According to r2SCAN+rVV10, AbC CaB-stacked SnSSe on HfSe₂, with SnSSe ordered S-Sn-Se from the bottom (stacking order: bottom → top, anions: uppercase, in-plane lattices: strained to match) (remark: not checked against measurements) has a bilayer energy minus that of the AbC AbC stacking sequence of 83.49 meV per unit cell, a van der Waals gap (distance between facing atomic planes) of 3.749 angstrom and an electrostatic potential difference (vacuum above minus vacuum below) of 374.5 mV.
At the optB86b-vdW level, bilayer PbBr₂ in the CdI₂ structure, parallel, AbC BcA stacked (stacking sequence read from the bottom up, capital letters denote anions) (remark: not checked against measurements; sensitive to the choice of valence shells) shows a bilayer energy minus that of the AbC AbC stacking sequence of 1.53 meV per unit cell and a van der Waals gap (distance between facing atomic planes) of 2.983 angstrom.
According to optB86b-vdW, AbC CaB-stacked PtSSe on HfS₂, with PtSSe ordered S-Pt-Se from the bottom (stacking order: bottom → top, anions: uppercase, in-plane lattices: strained to match) (remark: not checked against measurements; sensitive to the choice of valence shells) has a bilayer energy minus that of the AbC AbC stacking sequence of 94.89 meV per unit cell and a van der Waals gap (distance between facing atomic planes) of 3.535 angstrom.
According to HSE06-D3(BJ) on r2SCAN+rVV10 geometries, ZrSSe on ZrS₂ with the S plane at the interface (S-Zr-Se upward), midway between AbC AbC and AbC BcA stacking (stacking order: bottom → top, anions: uppercase, in-plane lattices: strained to match) (remark: not checked against measurements; sensitive to the layer spacing, which this method didn't relax) has a bilayer energy minus that of the AbC AbC stacking sequence of 35.83 meV per unit cell.
According to r2SCAN+rVV10, a parallel bilayer of MgBr2 on SnSe2 with its upper layer shifted 5/6 of the cell's long diagonal from AbC CaB stacking (sites lettered from the bottom, anions upper-case, strained to a shared lattice, AbC AbC at 1/3) (remark: not checked against measurements) has a bilayer energy minus that of the AbC AbC stacking sequence of 37.77 meV per unit cell, a van der Waals gap (distance between facing atomic planes) of 3.652 angstrom and an electrostatic potential difference (vacuum above minus vacuum below) of 66.5 mV.
According to r2SCAN+rVV10, a parallel bilayer of CdI2-type ZnCl2 in AbC CaB stacking (stacking sequence read from the bottom up, capital letters denote anions) (remark: not checked against measurements) has a bilayer energy minus that of the AbC AbC stacking sequence of 47.36 meV per unit cell and a van der Waals gap (distance between facing atomic planes) of 3.650 angstrom.
At the rev-vdW-DF2 level, a vertically stacked bilayer of HfSSe over SnS₂ (HfSSe ordered S-Hf-Se from below) in AbC BcA stacking (stacking order: bottom → top, anions: uppercase, in-plane lattices: strained to match) (remark: not checked against measurements; sensitive to the choice of valence shells) shows a bilayer energy minus that of the AbC AbC stacking sequence of 17.69 meV per unit cell and a van der Waals gap (distance between facing atomic planes) of 3.049 angstrom.
According to HSE06-D3(BJ) on r2SCAN+rVV10 geometries, a bilayer of ZrSSe (Se-Zr-S from the bottom) on ZrSe2 in AbC BcA stacking (sites lettered from the bottom, anions in capitals, strained to a common lattice) (remark: not checked against measurements; sensitive to the layer spacing, which this method didn't relax) has a bilayer energy minus that of the AbC AbC stacking sequence of 46.17 meV per unit cell.
According to r2SCAN+rVV10, the ZrSSe-over-SnSe₂ heterostructure (S-Zr-Se upward) with a top-layer displacement of 7/12 along the long cell diagonal relative to AbC CaB stacking (sites lettered from the bottom, anions upper-case, strained to a shared lattice, AbC AbC at 1/3) (remark: not checked against measurements) has a bilayer energy minus that of the AbC AbC stacking sequence of 19.01 meV per unit cell, a van der Waals gap (distance between facing atomic planes) of 3.211 angstrom and an electrostatic potential difference (vacuum above minus vacuum below) of -72.2 mV.
At the HSE06-D3(BJ) on r2SCAN+rVV10 geometries level, SnSSe on ZrS₂ with the Se plane at the interface (Se-Sn-S upward), midway between AbC AbC and AbC BcA stacking (stacking order: bottom → top, anions: uppercase, in-plane lattices: strained to match) (remark: not checked against measurements; sensitive to the layer spacing, which this method didn't relax) shows a bilayer energy minus that of the AbC AbC stacking sequence of 29.70 meV per unit cell.
According to r2SCAN+rVV10, a parallel heterobilayer of MgCl₂ on PtSe₂ with AbC BcA stacking (stacking order: bottom → top, anions: uppercase, in-plane lattices: strained to match) (remark: not checked against measurements) has a bilayer energy minus that of the AbC AbC stacking sequence of -3.77 meV per unit cell, a van der Waals gap (distance between facing atomic planes) of 3.213 angstrom, an electrostatic potential difference (vacuum above minus vacuum below) of 132.8 mV, an in-plane rigid-layer mode frequency of 17.6 1/cm, a LB mode frequency (rigid-layer approximation) of 34.6 1/cm and a transferred electron density Δn (bottom layer → top layer) of -3.38 ×10¹² cm⁻².
According to DFT (LDA), a bilayer of HfSSe (Se-Hf-S from the bottom) on HfSe2 in AbC BcA stacking (sites lettered from the bottom, anions in capitals, strained to a common lattice) (remark: not checked against measurements; rough, as the gap is nearly or fully closed) has a bilayer energy minus that of the AbC AbC stacking sequence of 45.19 meV per unit cell, a van der Waals gap (distance between facing atomic planes) of 3.085 angstrom, an electrostatic potential difference (vacuum above minus vacuum below) of 56.9 mV, an in-plane rigid-layer mode frequency of 7.8 1/cm and a LB mode frequency (rigid-layer approximation) of 27.9 1/cm.